Relaxed structures from a DFT study of these cases, among others:
- the reaction HCl(g) → HCl(surface, split or whole) on initially bare rutile TiO2(110), after adsorbing 0.9 HCl per nm²
- the reaction HCl(g) → HCl(surface, split or whole) on initially bare rutile TiO2(110), after adsorbing 1.7 HCl per nm²
- the removal of one surface atom as H2O(g) on initially bare rutile TiO2(110), after adsorbing 1.7 HCl per nm²
- the reaction HCl(g) → HCl(surface, split or whole) on initially bare rutile TiO2(110), after adsorbing 2.6 HCl per nm²
- the removal of one surface atom as H2O(g) on initially bare rutile TiO2(110), after adsorbing 2.6 HCl per nm²
- the reaction HCl(g) → HCl(surface, split or whole) on initially bare rutile TiO2(110), after adsorbing 3.5 HCl per nm²
- the removal of one surface atom as H2O(g) on initially bare rutile TiO2(110), after adsorbing 3.5 HCl per nm²
- the reaction HCl(g) → HCl(surface, split or whole) on initially bare rutile TiO2(110), after adsorbing 5.2 HCl per nm²

They can include metastable forms and reference structures, such as a clean host or a free molecule. Learned potentials proposed many of the starting structures, and made any amorphous part.

The surface at one coverage (ClH13O78Ti36), relaxed in r2SCAN+rVV10 with the first 54 atoms held:
128
Lattice="10.9719 0 0 3.3121 10.4601 0 0 0 30" pbc="T T F"
H 0.693 0.504 2
H 3.074 2.247 2
H 5.455 3.991 2
H 7.835 5.734 2
H 10.216 7.477 2
H 12.597 9.221 2
H 6.201 1.511 2.433
O 2.484 1.582 2.391
O 4.865 3.325 2.391
H 8.581 3.255 2.433
H 10.962 4.998 2.433
O 7.245 5.068 2.391
H 2.371 6.741 2.433
O 9.626 6.812 2.391
H 4.751 8.485 2.433
O 12.007 8.555 2.391
H 7.132 10.228 2.433
O 3.415 10.299 2.391
O 6.676 0.872 3.001
O 9.057 2.615 3.001
O 11.438 4.358 3.001
O 2.846 6.102 3.001
O 5.227 7.845 3.001
O 7.608 9.588 3.001
Ti 0 0 4.27
Ti 5.486 0 4.27
O 9.032 0.152 4.27
O 4.321 1.591 4.27
Ti 2.381 1.743 4.27
Ti 7.867 1.743 4.27
O 11.413 1.895 4.27
O 6.701 3.335 4.27
Ti 4.761 3.487 4.27
Ti 10.247 3.487 4.27
O 2.821 3.639 4.27
O 9.082 5.078 4.27
Ti 1.656 5.23 4.27
Ti 7.142 5.23 4.27
O 5.202 5.382 4.27
O 11.463 6.821 4.27
Ti 4.037 6.973 4.27
Ti 9.523 6.973 4.27
O 7.583 7.125 4.27
O 2.871 8.565 4.27
Ti 6.417 8.717 4.27
Ti 11.903 8.717 4.27
O 9.963 8.869 4.27
O 5.252 10.308 4.27
O 6.676 0.872 5.538
O 9.057 2.615 5.538
O 11.438 4.358 5.538
O 2.846 6.102 5.538
O 5.227 7.845 5.538
O 7.608 9.588 5.538
O 0.038 0 6.301
O 2.401 1.733 6.319
O 4.766 3.462 6.302
O 7.165 5.214 6.294
O 9.547 6.956 6.305
O 11.927 8.701 6.294
Ti 5.933 4.329 7.417
Ti 13.141 9.614 7.417
O 8.639 0.696 7.531
O 7.117 2.763 7.55
O 4.811 5.929 7.532
Ti 8.34 6.092 7.464
O 7.191 7.659 7.526
Ti 10.742 7.841 7.464
O 9.583 9.411 7.527
Ti 1.264 0.904 7.569
Ti 6.687 0.869 7.604
O 4.753 1.022 7.569
O 11.012 2.444 7.56
Ti 3.532 2.569 7.568
O 2.429 4.194 7.56
O 9.499 4.513 7.559
O 11.885 6.261 7.559
Ti 5.23 7.841 7.604
O 3.301 8.003 7.55
O 5.675 9.731 7.568
Ti 9.072 2.607 7.674
Ti 11.448 4.351 7.676
Ti 2.86 6.089 7.675
Ti 7.629 9.568 7.688
O 4.791 3.5 8.829
O 7.157 5.221 8.834
O 9.535 6.971 8.839
O 11.921 8.71 8.834
O 14.276 10.446 8.829
O 2.396 1.736 8.857
O 6.707 0.836 9.514
O 9.058 2.598 9.532
O 11.444 4.361 9.531
O 2.873 6.104 9.532
O 5.263 7.814 9.514
O 7.659 9.529 9.518
Ti 4.775 3.472 10.618
Ti 7.161 5.207 10.62
Ti 9.532 6.975 10.633
Ti 11.933 8.701 10.62
Ti 3.335 10.452 10.618
Ti 5.604 0.048 10.885
O 4.353 1.61 10.86
O 11.437 1.834 10.914
O 6.699 3.361 10.942
O 2.883 3.605 10.914
O 2.858 8.583 10.942
Ti 6.349 8.628 10.885
O 5.236 10.291 10.86
O 9.075 0.097 10.959
Ti 2.405 1.725 11.024
Ti 7.928 1.753 11.002
Ti 10.274 3.488 11
O 9.072 5.111 10.957
Ti 1.66 5.214 10.999
O 5.253 5.333 10.959
O 11.445 6.849 10.958
Ti 4.022 6.927 11.002
O 7.626 7.085 10.957
O 10 8.823 10.957
O 6.681 0.866 12.047
O 5.243 7.847 12.047
O 9.085 2.609 12.078
O 11.465 4.333 12.072
O 2.855 6.082 12.078
O 7.6 9.611 12.106
H 7.21 10.144 12.819
Cl 2.493 1.6 13.289

The surface at one coverage (ClH13O78Ti36), relaxed in r2SCAN+rVV10 with the first 54 atoms held:
128
Lattice="10.9719 0 0 3.3121 10.4601 0 0 0 30" pbc="T T F"
H 0.693 0.504 2
H 3.074 2.247 2
H 5.455 3.991 2
H 7.835 5.734 2
H 10.216 7.477 2
H 12.597 9.221 2
H 6.201 1.511 2.433
O 2.484 1.582 2.391
O 4.865 3.325 2.391
H 8.581 3.255 2.433
H 10.962 4.998 2.433
O 7.245 5.068 2.391
H 2.371 6.741 2.433
O 9.626 6.812 2.391
H 4.751 8.485 2.433
O 12.007 8.555 2.391
H 7.132 10.228 2.433
O 3.415 10.299 2.391
O 6.676 0.872 3.001
O 9.057 2.615 3.001
O 11.438 4.358 3.001
O 2.846 6.102 3.001
O 5.227 7.845 3.001
O 7.608 9.588 3.001
Ti 0 0 4.27
Ti 5.486 0 4.27
O 9.032 0.152 4.27
O 4.321 1.591 4.27
Ti 2.381 1.743 4.27
Ti 7.867 1.743 4.27
O 11.413 1.895 4.27
O 6.701 3.335 4.27
Ti 4.761 3.487 4.27
Ti 10.247 3.487 4.27
O 2.821 3.639 4.27
O 9.082 5.078 4.27
Ti 1.656 5.23 4.27
Ti 7.142 5.23 4.27
O 5.202 5.382 4.27
O 11.463 6.821 4.27
Ti 4.037 6.973 4.27
Ti 9.523 6.973 4.27
O 7.583 7.125 4.27
O 2.871 8.565 4.27
Ti 6.417 8.717 4.27
Ti 11.903 8.717 4.27
O 9.963 8.869 4.27
O 5.252 10.308 4.27
O 6.676 0.872 5.538
O 9.057 2.615 5.538
O 11.438 4.358 5.538
O 2.846 6.102 5.538
O 5.227 7.845 5.538
O 7.608 9.588 5.538
O 2.416 1.745 6.301
O 4.781 3.476 6.319
O 7.145 5.208 6.302
O 9.54 6.966 6.295
O 11.919 8.711 6.305
O 3.329 10.452 6.294
Ti 1.247 0.885 7.416
Ti 8.316 6.069 7.416
O 8.645 0.697 7.549
O 11.026 2.448 7.54
O 9.505 4.514 7.547
O 11.873 6.261 7.542
O 7.183 7.668 7.539
Ti 10.726 7.828 7.466
O 3.292 8.011 7.542
O 9.571 9.41 7.55
Ti 13.117 9.592 7.466
O 5.672 9.743 7.546
O 4.742 1.017 7.574
Ti 3.644 2.651 7.57
O 7.132 2.767 7.574
O 2.418 4.189 7.557
Ti 5.914 4.311 7.569
Ti 11.452 4.339 7.607
O 4.809 5.941 7.557
Ti 5.244 7.836 7.608
Ti 6.691 0.858 7.678
Ti 9.066 2.61 7.676
Ti 2.855 6.103 7.689
Ti 7.625 9.582 7.676
O 2.381 1.718 8.829
O 7.179 5.232 8.83
O 9.535 6.969 8.835
O 11.92 8.708 8.841
O 3.326 10.457 8.836
O 4.775 3.482 8.857
O 6.707 0.842 9.532
O 9.091 2.603 9.534
O 11.445 4.366 9.516
O 2.832 6.133 9.52
O 5.228 7.849 9.516
O 7.619 9.559 9.534
Ti 0.016 0.004 10.622
Ti 2.403 1.738 10.618
Ti 7.152 5.216 10.618
Ti 9.526 6.968 10.622
Ti 11.929 8.695 10.634
O 4.293 1.602 10.912
O 6.711 3.373 10.912
O 2.824 3.597 10.87
Ti 12.545 5.162 10.887
O 5.253 5.376 10.869
Ti 4.139 7.041 10.889
O 9.077 0.095 10.966
Ti 7.875 1.72 11.001
O 11.449 1.845 10.95
Ti 4.772 3.484 11.031
Ti 10.221 3.455 11.005
O 9.073 5.11 10.954
O 11.462 6.844 10.954
O 7.632 7.084 10.95
O 2.862 8.581 10.954
Ti 6.468 8.74 11.004
O 10.016 8.817 10.966
O 5.236 10.335 10.954
Ti 8.83 10.453 11.001
O 11.465 4.344 12.049
O 5.244 7.823 12.049
O 6.681 0.877 12.073
O 9.061 2.601 12.081
O 2.888 6.057 12.109
O 7.631 9.589 12.081
H 3.276 5.526 12.823
Cl 4.687 3.601 13.296

The surface at one coverage (Cl2H14O78Ti36), relaxed in r2SCAN+rVV10 with the first 54 atoms held:
130
Lattice="10.9719 0 0 3.3121 10.4601 0 0 0 30" pbc="T T F"
H 0.693 0.504 2
H 3.074 2.247 2
H 5.455 3.991 2
H 7.835 5.734 2
H 10.216 7.477 2
H 12.597 9.221 2
H 6.201 1.511 2.433
O 2.484 1.582 2.391
O 4.865 3.325 2.391
H 8.581 3.255 2.433
H 10.962 4.998 2.433
O 7.245 5.068 2.391
H 2.371 6.741 2.433
O 9.626 6.812 2.391
H 4.751 8.485 2.433
O 12.007 8.555 2.391
H 7.132 10.228 2.433
O 3.415 10.299 2.391
O 6.676 0.872 3.001
O 9.057 2.615 3.001
O 11.438 4.358 3.001
O 2.846 6.102 3.001
O 5.227 7.845 3.001
O 7.608 9.588 3.001
Ti 0 0 4.27
Ti 5.486 0 4.27
O 9.032 0.152 4.27
O 4.321 1.591 4.27
Ti 2.381 1.743 4.27
Ti 7.867 1.743 4.27
O 11.413 1.895 4.27
O 6.701 3.335 4.27
Ti 4.761 3.487 4.27
Ti 10.247 3.487 4.27
O 2.821 3.639 4.27
O 9.082 5.078 4.27
Ti 1.656 5.23 4.27
Ti 7.142 5.23 4.27
O 5.202 5.382 4.27
O 11.463 6.821 4.27
Ti 4.037 6.973 4.27
Ti 9.523 6.973 4.27
O 7.583 7.125 4.27
O 2.871 8.565 4.27
Ti 6.417 8.717 4.27
Ti 11.903 8.717 4.27
O 9.963 8.869 4.27
O 5.252 10.308 4.27
O 6.676 0.872 5.538
O 9.057 2.615 5.538
O 11.438 4.358 5.538
O 2.846 6.102 5.538
O 5.227 7.845 5.538
O 7.608 9.588 5.538
O 2.42 1.74 6.288
O 4.784 3.473 6.312
O 7.15 5.203 6.289
O 9.562 6.97 6.288
O 11.926 8.703 6.312
O 3.32 10.433 6.289
Ti 1.215 0.86 7.368
Ti 8.356 6.09 7.368
O 8.646 0.709 7.54
O 11.018 2.446 7.518
O 2.417 4.182 7.539
O 9.508 4.506 7.541
O 4.816 5.939 7.54
O 7.188 7.676 7.518
O 9.559 9.412 7.539
O 5.678 9.736 7.542
O 4.742 1.012 7.564
Ti 3.644 2.638 7.564
Ti 9.081 2.602 7.598
O 7.137 2.766 7.565
Ti 5.93 4.308 7.561
Ti 11.457 4.347 7.597
O 11.884 6.242 7.564
Ti 5.251 7.832 7.598
Ti 10.786 7.868 7.564
O 3.307 7.996 7.565
Ti 13.072 9.538 7.562
Ti 7.628 9.578 7.597
Ti 6.702 0.855 7.673
Ti 2.871 6.085 7.673
O 0.032 0.017 8.816
O 2.37 1.729 8.815
O 4.777 3.48 8.848
O 7.173 5.247 8.816
O 9.512 6.958 8.815
O 11.919 8.71 8.848
O 6.715 0.831 9.522
O 9.095 2.599 9.522
O 11.453 4.327 9.522
O 2.885 6.061 9.522
O 5.264 7.829 9.522
O 7.623 9.557 9.522
Ti 2.401 1.731 10.595
Ti 7.163 5.218 10.595
Ti 9.544 6.959 10.595
Ti 3.334 10.447 10.595
O 9.081 0.121 10.905
O 4.304 1.577 10.854
Ti 7.972 1.778 10.865
O 6.732 3.355 10.855
O 2.849 3.592 10.905
O 9.076 5.099 10.929
Ti 12.577 5.15 10.864
O 5.251 5.351 10.906
O 11.446 6.807 10.854
Ti 4.142 7.008 10.865
O 2.903 8.585 10.854
O 9.99 8.822 10.904
O 5.246 10.329 10.929
Ti 8.746 10.38 10.864
O 11.457 1.848 10.952
Ti 4.792 3.462 11.017
Ti 10.27 3.471 11
O 7.627 7.078 10.952
Ti 6.44 8.7 11
Ti 11.932 8.694 11.016
O 9.052 2.596 12.049
O 11.47 4.367 12.049
O 5.222 7.826 12.049
O 7.64 9.597 12.048
O 6.676 0.885 12.094
O 2.846 6.116 12.094
H 6.324 1.365 12.859
H 2.492 6.599 12.857
Cl 4.871 3.35 13.284
Cl 12.012 8.581 13.283

The surface at one coverage (Cl3H15O78Ti36), relaxed in r2SCAN+rVV10 with the first 54 atoms held:
132
Lattice="10.9719 0 0 3.3121 10.4601 0 0 0 30" pbc="T T F"
H 0.693 0.504 2
H 3.074 2.247 2
H 5.455 3.991 2
H 7.835 5.734 2
H 10.216 7.477 2
H 12.597 9.221 2
H 6.201 1.511 2.433
O 2.484 1.582 2.391
O 4.865 3.325 2.391
H 8.581 3.255 2.433
H 10.962 4.998 2.433
O 7.245 5.068 2.391
H 2.371 6.741 2.433
O 9.626 6.812 2.391
H 4.751 8.485 2.433
O 12.007 8.555 2.391
H 7.132 10.228 2.433
O 3.415 10.299 2.391
O 6.676 0.872 3.001
O 9.057 2.615 3.001
O 11.438 4.358 3.001
O 2.846 6.102 3.001
O 5.227 7.845 3.001
O 7.608 9.588 3.001
Ti 0 0 4.27
Ti 5.486 0 4.27
O 9.032 0.152 4.27
O 4.321 1.591 4.27
Ti 2.381 1.743 4.27
Ti 7.867 1.743 4.27
O 11.413 1.895 4.27
O 6.701 3.335 4.27
Ti 4.761 3.487 4.27
Ti 10.247 3.487 4.27
O 2.821 3.639 4.27
O 9.082 5.078 4.27
Ti 1.656 5.23 4.27
Ti 7.142 5.23 4.27
O 5.202 5.382 4.27
O 11.463 6.821 4.27
Ti 4.037 6.973 4.27
Ti 9.523 6.973 4.27
O 7.583 7.125 4.27
O 2.871 8.565 4.27
Ti 6.417 8.717 4.27
Ti 11.903 8.717 4.27
O 9.963 8.869 4.27
O 5.252 10.308 4.27
O 6.676 0.872 5.538
O 9.057 2.615 5.538
O 11.438 4.358 5.538
O 2.846 6.102 5.538
O 5.227 7.845 5.538
O 7.608 9.588 5.538
O 2.401 1.735 6.296
O 4.768 3.467 6.282
O 7.178 5.232 6.275
O 9.556 6.977 6.311
O 11.9 8.694 6.305
O 3.329 10.451 6.289
Ti 5.974 4.339 7.363
Ti 13.058 9.541 7.447
O 8.632 0.712 7.535
Ti 1.221 0.871 7.492
O 4.753 1.026 7.545
O 11.012 2.457 7.536
O 7.128 2.763 7.529
O 2.424 4.195 7.528
O 9.511 4.504 7.541
O 4.806 5.935 7.514
Ti 8.421 6.163 7.494
O 7.176 7.681 7.538
O 3.303 7.984 7.54
O 5.668 9.729 7.54
Ti 6.686 0.864 7.588
Ti 3.518 2.563 7.582
Ti 9.069 2.599 7.621
Ti 11.43 4.36 7.565
Ti 2.871 6.084 7.578
O 11.899 6.247 7.557
Ti 5.239 7.837 7.563
O 9.561 9.433 7.563
Ti 10.74 7.846 7.704
Ti 7.623 9.586 7.651
O 2.395 1.739 8.837
O 4.795 3.491 8.81
O 7.137 5.196 8.796
O 3.329 10.459 8.793
O 9.52 6.958 8.857
O 11.942 8.721 8.853
O 6.691 0.881 9.522
O 9.059 2.611 9.522
O 11.449 4.37 9.511
O 2.885 6.062 9.517
O 5.245 7.821 9.512
O 7.596 9.602 9.522
Ti 4.76 3.489 10.591
Ti 7.163 5.216 10.561
Ti 3.331 10.453 10.562
Ti 1.655 5.225 10.679
O 11.424 1.862 10.847
O 2.869 3.655 10.85
O 7.566 7.081 10.812
O 2.925 8.583 10.81
Ti 6.402 8.67 10.841
Ti 5.582 0.055 10.86
O 9.097 0.142 10.866
O 4.334 1.618 10.897
O 6.684 3.359 10.94
Ti 10.168 3.416 10.902
O 9.061 5.063 10.861
O 5.225 5.345 10.925
O 11.455 6.8 10.852
Ti 4.128 7.008 10.922
Ti 11.941 8.733 10.945
O 10.004 8.844 10.86
O 5.257 10.32 10.884
Ti 2.387 1.727 10.985
Ti 7.861 1.745 10.985
Ti 9.534 6.963 10.97
O 6.689 0.834 12.043
O 5.256 7.853 12.022
O 9.086 2.603 12.059
O 11.489 4.331 12.079
O 2.811 6.129 12.099
O 7.653 9.539 12.1
H 2.356 6.698 12.748
H 11.912 3.805 12.779
H 8.031 9.022 12.831
Cl 9.298 6.967 13.232
Cl 12.157 8.671 13.217
Cl 2.311 1.878 13.258

The surface at one coverage (Cl3H15O78Ti36), relaxed in r2SCAN+rVV10 with the first 54 atoms held:
132
Lattice="10.9719 0 0 3.3121 10.4601 0 0 0 30" pbc="T T F"
H 0.693 0.504 2
H 3.074 2.247 2
H 5.455 3.991 2
H 7.835 5.734 2
H 10.216 7.477 2
H 12.597 9.221 2
H 6.201 1.511 2.433
O 2.484 1.582 2.391
O 4.865 3.325 2.391
H 8.581 3.255 2.433
H 10.962 4.998 2.433
O 7.245 5.068 2.391
H 2.371 6.741 2.433
O 9.626 6.812 2.391
H 4.751 8.485 2.433
O 12.007 8.555 2.391
H 7.132 10.228 2.433
O 3.415 10.299 2.391
O 6.676 0.872 3.001
O 9.057 2.615 3.001
O 11.438 4.358 3.001
O 2.846 6.102 3.001
O 5.227 7.845 3.001
O 7.608 9.588 3.001
Ti 0 0 4.27
Ti 5.486 0 4.27
O 9.032 0.152 4.27
O 4.321 1.591 4.27
Ti 2.381 1.743 4.27
Ti 7.867 1.743 4.27
O 11.413 1.895 4.27
O 6.701 3.335 4.27
Ti 4.761 3.487 4.27
Ti 10.247 3.487 4.27
O 2.821 3.639 4.27
O 9.082 5.078 4.27
Ti 1.656 5.23 4.27
Ti 7.142 5.23 4.27
O 5.202 5.382 4.27
O 11.463 6.821 4.27
Ti 4.037 6.973 4.27
Ti 9.523 6.973 4.27
O 7.583 7.125 4.27
O 2.871 8.565 4.27
Ti 6.417 8.717 4.27
Ti 11.903 8.717 4.27
O 9.963 8.869 4.27
O 5.252 10.308 4.27
O 6.676 0.872 5.538
O 9.057 2.615 5.538
O 11.438 4.358 5.538
O 2.846 6.102 5.538
O 5.227 7.845 5.538
O 7.608 9.588 5.538
O 0.042 0.002 6.296
O 2.392 1.719 6.313
O 4.772 3.457 6.28
O 7.183 5.223 6.284
O 9.546 6.956 6.301
O 11.921 8.698 6.287
Ti 5.972 4.353 7.366
Ti 13.148 9.577 7.399
O 8.641 0.714 7.53
O 11.007 2.446 7.542
Ti 3.537 2.549 7.522
O 7.137 2.765 7.546
O 2.42 4.191 7.52
Ti 11.472 4.336 7.544
O 4.805 5.926 7.507
O 7.186 7.673 7.532
Ti 10.697 7.808 7.535
O 3.298 7.989 7.544
O 9.578 9.43 7.528
Ti 1.242 0.855 7.63
Ti 6.69 0.856 7.588
O 4.759 1.021 7.557
Ti 9.07 2.59 7.6
O 9.51 4.498 7.559
Ti 2.868 6.094 7.617
Ti 8.416 6.123 7.572
O 11.889 6.239 7.554
Ti 5.258 7.819 7.642
O 5.681 9.729 7.575
Ti 7.629 9.564 7.654
O 2.402 1.757 8.848
O 4.791 3.503 8.801
O 7.135 5.217 8.808
O 9.538 6.971 8.836
O 11.917 8.726 8.795
O 3.308 10.441 8.839
O 6.706 0.852 9.514
O 11.478 4.31 9.511
O 2.893 6.075 9.505
O 5.259 7.781 9.516
O 7.648 9.549 9.515
O 9.083 2.598 9.571
Ti 4.778 3.483 10.576
Ti 7.188 5.195 10.59
Ti 11.927 8.685 10.571
Ti 10.326 3.484 10.664
Ti 14.278 10.45 10.724
O 9.09 5.042 10.822
O 11.498 6.831 10.84
O 2.846 8.551 10.841
O 5.276 10.326 10.793
O 9.046 0.108 10.888
O 4.351 1.619 10.862
Ti 7.738 1.623 10.887
O 11.427 1.863 10.869
O 6.709 3.334 10.901
O 2.888 3.632 10.871
Ti 1.811 5.292 10.911
O 7.605 7.047 10.925
O 10.011 8.818 10.909
Ti 2.433 1.708 10.968
O 5.268 5.333 10.958
Ti 4.118 6.975 10.959
Ti 9.553 6.951 11.022
Ti 6.439 8.698 10.95
Ti 8.77 10.389 10.975
O 6.662 0.829 12.047
O 11.471 4.381 12.06
O 2.879 6.113 12.053
O 5.193 7.922 12.069
O 7.599 9.56 12.056
Cl 9.11 2.627 12.656
H 11.071 4.812 12.829
O 3.481 10.172 12.852
H 3.993 9.349 12.965
H 0.725 0.415 13.25
Cl 2.412 1.756 13.263
Cl 9.64 6.791 13.279

The surface at one coverage (Cl4H16O78Ti36), relaxed in r2SCAN+rVV10 with the first 54 atoms held:
134
Lattice="10.9719 0 0 3.3121 10.4601 0 0 0 30" pbc="T T F"
H 0.693 0.504 2
H 3.074 2.247 2
H 5.455 3.991 2
H 7.835 5.734 2
H 10.216 7.477 2
H 12.597 9.221 2
H 6.201 1.511 2.433
O 2.484 1.582 2.391
O 4.865 3.325 2.391
H 8.581 3.255 2.433
H 10.962 4.998 2.433
O 7.245 5.068 2.391
H 2.371 6.741 2.433
O 9.626 6.812 2.391
H 4.751 8.485 2.433
O 12.007 8.555 2.391
H 7.132 10.228 2.433
O 3.415 10.299 2.391
O 6.676 0.872 3.001
O 9.057 2.615 3.001
O 11.438 4.358 3.001
O 2.846 6.102 3.001
O 5.227 7.845 3.001
O 7.608 9.588 3.001
Ti 0 0 4.27
Ti 5.486 0 4.27
O 9.032 0.152 4.27
O 4.321 1.591 4.27
Ti 2.381 1.743 4.27
Ti 7.867 1.743 4.27
O 11.413 1.895 4.27
O 6.701 3.335 4.27
Ti 4.761 3.487 4.27
Ti 10.247 3.487 4.27
O 2.821 3.639 4.27
O 9.082 5.078 4.27
Ti 1.656 5.23 4.27
Ti 7.142 5.23 4.27
O 5.202 5.382 4.27
O 11.463 6.821 4.27
Ti 4.037 6.973 4.27
Ti 9.523 6.973 4.27
O 7.583 7.125 4.27
O 2.871 8.565 4.27
Ti 6.417 8.717 4.27
Ti 11.903 8.717 4.27
O 9.963 8.869 4.27
O 5.252 10.308 4.27
O 6.676 0.872 5.538
O 9.057 2.615 5.538
O 11.438 4.358 5.538
O 2.846 6.102 5.538
O 5.227 7.845 5.538
O 7.608 9.588 5.538
O 2.401 1.727 6.288
O 4.788 3.467 6.282
O 7.171 5.212 6.289
O 9.565 6.967 6.288
O 11.926 8.703 6.313
O 3.32 10.438 6.289
Ti 1.205 0.843 7.433
Ti 8.382 6.107 7.445
O 8.636 0.715 7.541
O 4.753 1.011 7.545
O 11.012 2.449 7.519
Ti 3.656 2.631 7.55
O 2.418 4.193 7.511
Ti 5.926 4.326 7.526
Ti 11.478 4.329 7.549
O 9.514 4.496 7.55
O 4.801 5.933 7.508
O 7.19 7.679 7.513
O 9.569 9.427 7.53
O 5.686 9.732 7.545
Ti 6.703 0.846 7.587
Ti 9.064 2.612 7.587
O 7.145 2.76 7.554
Ti 2.862 6.101 7.569
O 11.895 6.237 7.559
Ti 5.262 7.823 7.634
Ti 10.742 7.838 7.556
O 3.297 7.983 7.555
Ti 7.623 9.579 7.596
Ti 13.124 9.572 7.561
O 0.029 0.001 8.834
O 2.389 1.752 8.798
O 4.773 3.484 8.81
O 7.148 5.233 8.795
O 9.525 6.958 8.832
O 11.91 8.725 8.841
O 6.688 0.849 9.512
O 11.486 4.303 9.51
O 2.899 6.062 9.505
O 5.269 7.788 9.504
O 7.631 9.553 9.505
O 9.099 2.593 9.564
Ti 2.404 1.734 10.578
Ti 7.173 5.185 10.571
Ti 10.323 3.471 10.675
Ti 11.924 8.691 10.747
O 9.082 0.138 10.842
O 9.078 5.029 10.779
O 11.493 6.812 10.781
Ti 4.062 6.908 10.838
Ti 9.546 6.937 10.798
O 2.891 8.554 10.777
O 9.985 8.81 10.84
O 5.305 10.33 10.806
Ti 3.354 10.419 10.789
O 4.304 1.585 10.885
Ti 7.772 1.614 10.857
O 11.472 1.893 10.88
O 6.719 3.329 10.851
O 2.84 3.6 10.907
Ti 1.779 5.264 10.913
O 5.264 5.363 10.903
O 7.585 7.049 10.886
Ti 6.522 8.726 10.861
Ti 8.793 10.413 10.969
Ti 4.795 3.449 11.094
O 6.687 0.821 12.033
O 2.878 6.131 12.016
O 7.608 9.542 12.037
O 11.438 4.416 12.08
O 5.205 7.894 12.102
Cl 9.074 2.656 12.633
H 10.95 4.966 12.725
H 4.767 8.506 12.733
O 11.917 8.718 12.809
Cl 9.648 6.747 13.2
Cl 3.51 10.254 13.208
Cl 4.821 3.461 13.306
H 11.321 8.142 13.327
H 12.654 9.112 13.318

The surface at one coverage (Cl6H18O78Ti36), relaxed in r2SCAN+rVV10 with the first 54 atoms held:
138
Lattice="10.9719 0 0 3.3121 10.4601 0 0 0 30" pbc="T T F"
H 0.693 0.504 2
H 3.074 2.247 2
H 5.455 3.991 2
H 7.835 5.734 2
H 10.216 7.477 2
H 12.597 9.221 2
H 6.201 1.511 2.433
O 2.484 1.582 2.391
O 4.865 3.325 2.391
H 8.581 3.255 2.433
H 10.962 4.998 2.433
O 7.245 5.068 2.391
H 2.371 6.741 2.433
O 9.626 6.812 2.391
H 4.751 8.485 2.433
O 12.007 8.555 2.391
H 7.132 10.228 2.433
O 3.415 10.299 2.391
O 6.676 0.872 3.001
O 9.057 2.615 3.001
O 11.438 4.358 3.001
O 2.846 6.102 3.001
O 5.227 7.845 3.001
O 7.608 9.588 3.001
Ti 0 0 4.27
Ti 5.486 0 4.27
O 9.032 0.152 4.27
O 4.321 1.591 4.27
Ti 2.381 1.743 4.27
Ti 7.867 1.743 4.27
O 11.413 1.895 4.27
O 6.701 3.335 4.27
Ti 4.761 3.487 4.27
Ti 10.247 3.487 4.27
O 2.821 3.639 4.27
O 9.082 5.078 4.27
Ti 1.656 5.23 4.27
Ti 7.142 5.23 4.27
O 5.202 5.382 4.27
O 11.463 6.821 4.27
Ti 4.037 6.973 4.27
Ti 9.523 6.973 4.27
O 7.583 7.125 4.27
O 2.871 8.565 4.27
Ti 6.417 8.717 4.27
Ti 11.903 8.717 4.27
O 9.963 8.869 4.27
O 5.252 10.308 4.27
O 6.676 0.872 5.538
O 9.057 2.615 5.538
O 11.438 4.358 5.538
O 2.846 6.102 5.538
O 5.227 7.845 5.538
O 7.608 9.588 5.538
O 2.403 1.739 6.291
O 4.781 3.471 6.292
O 7.163 5.217 6.281
O 9.549 6.961 6.288
O 11.919 8.709 6.289
O 3.333 10.451 6.28
O 8.627 0.715 7.532
Ti 1.254 0.895 7.513
O 4.762 1.012 7.541
O 11.007 2.464 7.533
Ti 9.073 2.611 7.533
O 7.137 2.748 7.545
O 2.411 4.2 7.528
Ti 5.941 4.328 7.506
O 9.517 4.497 7.544
O 4.798 5.943 7.514
Ti 2.871 6.094 7.525
Ti 8.356 6.106 7.487
O 11.895 6.239 7.54
O 7.183 7.69 7.518
O 3.301 7.981 7.53
O 9.561 9.433 7.529
Ti 7.62 9.586 7.525
Ti 13.12 9.579 7.481
O 5.686 9.729 7.527
Ti 6.7 0.86 7.581
Ti 3.597 2.612 7.626
Ti 11.453 4.351 7.58
Ti 5.245 7.838 7.576
Ti 10.739 7.839 7.578
O 0.004 0.01 8.798
O 2.4 1.728 8.828
O 4.773 3.491 8.829
O 7.167 5.208 8.798
O 9.527 6.98 8.821
O 11.928 8.697 8.822
O 9.075 2.602 9.511
O 2.878 6.07 9.494
O 5.245 7.832 9.484
O 7.612 9.592 9.495
O 6.688 0.845 9.552
O 11.463 4.357 9.553
Ti 1.73 5.235 10.658
Ti 7.165 5.244 10.67
O 7.577 7.098 10.743
O 2.911 8.569 10.739
Ti 3.329 10.431 10.669
Ti 8.762 10.43 10.657
O 9.032 0.121 10.79
O 4.345 1.58 10.815
O 11.449 1.903 10.791
O 6.699 3.302 10.787
O 2.83 3.626 10.819
O 9.116 5.086 10.786
O 5.224 5.373 10.775
O 11.46 6.796 10.787
Ti 9.552 6.957 10.787
Ti 11.918 8.715 10.784
O 9.999 8.87 10.789
O 5.265 10.294 10.771
Ti 2.385 1.738 10.899
Ti 7.953 1.793 10.855
Ti 10.196 3.416 10.852
Ti 4.799 3.473 10.896
Ti 4.129 6.995 10.865
Ti 6.36 8.672 10.863
O 9.073 2.605 12.005
O 5.243 7.835 12.014
O 2.844 6.156 12.055
O 7.642 9.511 12.055
Cl 6.677 0.812 12.625
Cl 11.469 4.395 12.626
O 10.925 0.054 12.733
O 7.227 5.147 12.733
H 2.372 6.719 12.706
H 8.113 8.949 12.708
H 0.712 0.409 13.24
Cl 2.413 1.555 13.196
Cl 4.766 3.65 13.195
H 6.466 4.79 13.237
H 7.782 5.791 13.225
Cl 9.287 7.16 13.183
Cl 12.174 8.506 13.182
H 13.68 9.87 13.223
